Calculated properties

compound  symmetry  measured  method  result
MgAu2Ga2  P63/mmc  -  r2SCAN  shear modulus 9 GPa; Young's modulus 25 GPa
Ca3Al2O6  R-3  Ca3Al2O6 (cubic, Pa-3): density = 3.04 g/cm³ (298 K)  r2SCAN  density 2.97 g/cm³; energy above competing phases 74 meV/atom; cohesive energy 5.99 eV/atom